Calculated properties

* orthorhombic La2SnO [#63]: HSE06 hybrid DFT density ρ 6.23 g/cm3, formation energy with respect to competing phases 26 meV per atom
* Zr2SnN [P63/mmc]: GGA-PBEsol density ρ 7.76 g/cm3, formation energy with respect to competing phases 15 meV per atom, density of states at the Fermi level 0.41 per eV per atom
* hexagonal ordered PdIn0.5Ga0.5 [#194]: r2SCAN meta-GGA density ρ 9.62 g/cm3, formation energy with respect to competing phases 10 meV per atom, cohesive energy (E_coh) 3.96 eV atom⁻¹, density of states at the Fermi level 0.25 per eV per atom
* monoclinic BaPd3Sb2 [#12]: r2SCAN+rVV10 density ρ 8.37 g/cm3, formation energy with respect to competing phases 47 meV per atom, cohesive energy (E_coh) 4.25 eV atom⁻¹, density of states at the Fermi level 0.45 per eV per atom
* trigonal BaCa2P2 [#164]: r2SCAN+rVV10 density ρ 3.04 g/cm3, formation energy with respect to competing phases -37 meV per atom, cohesive energy (E_coh) 4.11 eV atom⁻¹
* hexagonal YPt2Au3 [#191]: r2SCAN meta-GGA density ρ 15.32 g/cm3, formation energy with respect to competing phases 125 meV per atom, cohesive energy (E_coh) 4.82 eV atom⁻¹, density of states at the Fermi level 0.28 per eV per atom
* orthorhombic Hf4CuSi3 [#25]: r2SCAN meta-GGA density ρ 10.51 g/cm3, formation energy with respect to competing phases 45 meV per atom, cohesive energy (E_coh) 6.14 eV atom⁻¹, density of states at the Fermi level 0.48 per eV per atom
* monoclinic SnGe4O9 [#5]: r2SCAN meta-GGA density ρ 5.13 g/cm3, formation energy with respect to competing phases 73 meV per atom, cohesive energy (E_coh) 4.86 eV atom⁻¹
* orthorhombic NbW [#65]: r2SCAN meta-GGA density ρ 13.73 g/cm3, formation energy with respect to competing phases 18 meV per atom, cohesive energy (E_coh) 7.23 eV atom⁻¹, density of states at the Fermi level 0.61 per eV per atom
* MoPt2-type VPt2: r2SCAN meta-GGA density ρ 16.78 g/cm3, formation energy with respect to competing phases -40 meV per atom, cohesive energy (E_coh) 5.96 eV atom⁻¹, density of states at the Fermi level 0.55 per eV per atom
* CdBeS2 [I-42d]: r2SCAN meta-GGA density ρ 4.04 g/cm3, formation energy with respect to competing phases 35 meV per atom, cohesive energy (E_coh) 3.67 eV atom⁻¹
* tetragonal HoIrSi3 [#107]: r2SCAN meta-GGA density ρ 8.69 g/cm3, formation energy with respect to competing phases 15 meV per atom, density of states at the Fermi level 0.24 per eV per atom